Within ωB97X-D3(BJ), gaseous IrF2 (name: iridium difluoride) is found to have a Ir-F distance (center to ligand) of 1.850 Å and a F-Ir-F angle of 180 degrees.
Within ωB97X-D3(BJ), the transition state of the gas-phase protolysis IrF6 + HN(CH3)2 → Ir(N(CH3)2)F5 + HF (doublet path) (remark: spin-contaminated) is found to have a Ir-F distance (breaking bond) of 2.49 Å, a Ir-F Mayer bond order (breaking bond) of 0.21, a H-N distance (breaking bond) of 1.56 Å, a H-N Mayer bond order (breaking bond) of 0.13, a Ir-N distance (forming bond) of 2.59 Å and a Ir-N Mayer bond order (forming bond) of 0.24.